At the HSE06 level, an interstitial Ca atom (Ca$_\text{i}$) in glassy SiO$_2$ (remark: this method failed its lab check; a learned potential made the glass; HSE06 spreads holes too much in silica) shows a σ[ε(+2/+1)] over sites, level referenced to the VBM of 0.16 eV, a σ[ε(+1/0)] over sites, level referenced to the VBM of 0.55 eV and a σ[ε(+2/0)] over sites, level referenced to the VBM of 0.31 eV.

At the HSE06 level, an interstitial C atom (C$_\text{i}$) in glassy InGaZnO$_4$ (remark: this method failed its lab check; a learned potential made the glass; only 2 of 6 sites gave a value) shows a σ[ε(+2/+1)] over sites, level referenced to the VBM of 0.41 eV, a σ[ε(+1/0)] over sites, level referenced to the VBM of 0.11 eV and a σ[ε(0/-1)] over sites, level referenced to the VBM of 0.07 eV.

According to HSE06, Lu on Si's site in amorphous Si3N4 (remark: this method failed its lab check in oxides; a learned potential made the glass; the carrier often lies away from the defect) has a σ[ε(0/-1)] over sites, level referenced to the VBM of 0.37 eV.

At the HSE06 level, a Ti self-interstitial (Ti$_\text{i}$) in glassy TiO$_2$ (remark: this method failed its lab check; a learned potential made the glass) shows a σ[ε(+4/+3)] over sites, level referenced to the VBM of 0.33 eV.